Simulation summary

| Crystal | Method | Remark | Result |
|---|---|---|---|
| PtSeS/W0.5Mo0.5S2 vdW heterojunction | r²SCAN+rVV10 | - | interlayer binding energy 16.0 meV Å⁻²; d_int 3.37 Å; interface dipole energy 0.0396 eV |
| I4/mcm Cr5B3(112) on Pnnm Bi2O2S(011), fit 2 | r²SCAN+rVV10 | this method failed a lab check: work of separation | W_sep 2.83 J m⁻² |
| film of tantalum nitride (10-10) [P-6m2] on rhombohedral LaCuO2(01-12), fit 2 | r²SCAN+rVV10 | - | minimum atom–atom distance between film and substrate 2.09 Å; interface dipole potential 1.47 eV |
| β-gallia-structured gallium oxide (100) with a copper(001) overlayer | r²SCAN+rVV10 | this method failed a lab check: a work of adhesion's change between two substrates | W_sep 0.850 J m⁻²; adhesion work (no more than twice the surface energy of the metal) 0.848 J m⁻²; Young–Dupré contact angle 125 ° |
| film of hexagonal strontium(10-10) on cubic indium phosphide (111)B | r²SCAN+rVV10 | - | minimum atom–atom distance between film and substrate 2.96 Å |
| R-3c Ga2O3(0001) on R-3c TeO3(0001) | r²SCAN+rVV10 with HSE06 band edges | - | valence band discontinuity ΔEv (positive if higher in Ga2O3) 0.363 eV; conduction band discontinuity ΔEc (positive if higher in Ga2O3) 1.85 eV |
| junction between CdTe0.375S0.625 and cadmium selenide, (001) orientation, at the in-plane lattice constant of ZnTe | HSE06+SOC | - | conduction band discontinuity ΔEc (positive if higher in CdSe) -0.209 eV; valence band discontinuity ΔEv (positive if higher in CdTe0.375S0.625) 0.306 eV; computed band gap Eg of CdTe0.375S0.625 1.28 eV; computed band gap Eg of CdSe 1.38 eV |
| film of orthorhombic ruthenium diboride (110) on hexagonal praseodymium(0001) | r²SCAN+rVV10 | - | W_sep 3.44 J m⁻²; minimum atom–atom distance between film and substrate 2.65 Å; contact potential difference Φ(RuB2) − Φ(Pr) 2.04 eV |
| I4/mmm TiGa3(112) on Im-3m Nb(100) | r²SCAN+rVV10 | - | W_sep 3.45 J m⁻²; minimum atom–atom distance between film and substrate 2.63 Å; contact potential difference Φ(TiGa3) − Φ(Nb) 0.489 eV |
| film of bcc niobium(110) on rhombohedral KLaO2(10-14), fit 3 | r²SCAN+rVV10 with HSE06 band edges | this method failed a lab check: a barrier's change between two metals on one substrate | φBn 0.843 eV; φBp 4.29 eV |
| film of bcc tantalum(110) on tetragonal Ba2ZnN2(110) | r²SCAN+rVV10 with HSE06 band edges | this method failed a lab check: a barrier's change between two metals on one substrate | φBn -0.119 eV; φBp 1.30 eV |
| P-3m1 CaMg2As2(10-11) on Ima2 Ba2In2O5(100) | r²SCAN+rVV10 with HSE06 band edges | - | valence band discontinuity ΔEv (positive if higher in CaMg2As2) 0.898 eV; conduction band discontinuity ΔEc (positive if higher in CaMg2As2) 0.561 eV |
| P4/nmm Bi2OS2(001) on Fd-3m Si(100), fit 3 | r²SCAN+rVV10 | - | minimum atom–atom distance between film and substrate 2.16 Å; interface dipole potential -0.619 eV |
| Imm2 Cu2GeTe3(010) on P-3m1 La2O3(0001) | r²SCAN+rVV10 with HSE06 band edges | this method failed a lab check: a barrier's change between two metals on one substrate | φBn 2.80 eV; φBp 2.48 eV |
| nickel germanide/aluminum antimonide (001) stack | r²SCAN with HSE06 band edges | this method failed a lab check: a barrier's change between two contacts on one III–V crystal; this method failed a lab check: a barrier's change between two nitrides or other such compounds on Si or Ge | φBn 0.983 eV; φBp 0.588 eV |
| film of rhombohedral Sb2Te2Se(0001) on cubic barium fluoride (111) | r²SCAN+rVV10 | - | W_sep 0.300 J m⁻²; minimum atom–atom distance between film and substrate 3.54 Å; interface dipole potential 0.0823 eV |